First-principles data

r2SCAN predicts that antipolar o-Hf0.5Zr0.5O2 (Pbca) with 6.25% of cation sites occupied by Al and 6.25% by Ta (clamped to the polar phase's (001) plane at +2% biaxial strain, in its own lowest orientation, one quasi-random Hf14Zr14Al2Ta2O64 cell) (remark: not checked against measurements) has an energy relative to the monoclinic film of 103.4 meV per formula unit.

r2SCAN+rVV10 predicts that La:Hf0.5Zr0.5O2 in the antipolar Pbca phase, 12.5 cation% La, with compensating V_O on 3.12% of O sites (clamped to the polar phase's (001) plane at -2% biaxial strain, in its own lowest orientation, one quasi-random Hf14Zr14La4O62 cell) (remark: not checked against measurements) has an energy relative to the monoclinic film of -47.6 meV per formula unit.